Computed values

formula	symmetry	system	theory	remark	result
CdZnTe2	Cm	-1.5% biaxial strain in the (001) plane	bond-order (force field)	-	energy relative to the unstrained cell 2.805 meV/atom; mean in-plane stress, positive in tension -1.009 GPa
Na2MoO4	Fd-3m	+1.5% biaxial strain in the (111) plane, other dimensions held	PBE	-	energy relative to the unstrained cell 1.919 meV/atom; mean in-plane stress, positive in tension 1.648 GPa
L12 Cu3Pd	Pm-3m, no. 221	+1% biaxial strain in the (111) plane	MEAM (force field)	-	energy relative to the unstrained cell 2.030 meV/atom; mean in-plane stress, positive in tension 2.613 GPa
Sc5N4P	R-3m, no. 166	+3% biaxial strain in the (11-20) plane	PBE	doubtful	energy relative to the unstrained cell 21.69 meV/atom
Ti2WHfO8	Cmmm, no. 65	-2% uniaxial strain along [100]	PET-OMat-S (machine-learned potential)	-	energy relative to the unstrained cell 6.248 meV/atom; uniaxial stress, positive in tension -8.782 GPa
SnMg2GeO6	R3, no. 146	-1.6% uniaxial strain along [1-100]	MACE-MPA-0 (machine-learned potential)	-	energy relative to the unstrained cell 2.084 meV/atom; uniaxial stress, positive in tension -3.826 GPa
CuAu-ordered Ga2PAs	P-4m2, no. 115	-2% biaxial strain in the (001) plane	GFN1-xTB (tight binding)	-	energy relative to the unstrained cell 6.082 meV/atom; mean in-plane stress, positive in tension -2.137 GPa
SnO	Pmn2_1, no. 31	+2.4% biaxial strain in the (010) plane	rVV10	-	energy relative to the unstrained cell 4.435 meV/atom; mean in-plane stress, positive in tension 1.411 GPa
CoAgCu2	C2/m	+2% biaxial strain in the (001) plane	EAM (force field)	-	energy relative to the unstrained cell 1.775 meV/atom; mean in-plane stress, positive in tension 0.978 GPa
Cd6S3Se2Te	Cm, no. 8	+1% uniaxial strain along [100], other dimensions held	Stillinger-Weber (force field)	-	energy relative to the unstrained cell 0.877 meV/atom; uniaxial stress, positive in tension 0.996 GPa
Mo4Se3S5	Cm, no. 8	-2.4% biaxial strain in the (100) plane	PET-OMat-S+D3(BJ) (machine-learned potential)	-	energy relative to the unstrained cell 16.35 meV/atom; mean in-plane stress, positive in tension -6.173 GPa
NaCdSb	Pnma	+0.8% biaxial strain in the (001) plane	PBEsol	-	energy relative to the unstrained cell 0.316 meV/atom; mean in-plane stress, positive in tension 0.394 GPa
RuGe	Pm-3m	-2.4% uniaxial strain along [001]	PBEsol	-	energy relative to the unstrained cell 9.708 meV/atom; uniaxial stress, positive in tension -9.688 GPa
TiVCN	P4/mmm, no. 123	+2% uniaxial strain along [001], other dimensions held	LDA	doubtful	energy relative to the unstrained cell 7.427 meV/atom
C15 Rh2Y	-	-2.25% biaxial strain in the (001) plane	CHGNet 0.3.0 (machine-learned potential)	-	energy relative to the unstrained cell 9.186 meV/atom; mean in-plane stress, positive in tension -3.777 GPa
GaIn3As2Sb2	R3m, no. 160	+1% uniaxial strain along [11-20]	PET-OMat-S (machine-learned potential)	-	energy relative to the unstrained cell 0.508 meV/atom; uniaxial stress, positive in tension 0.540 GPa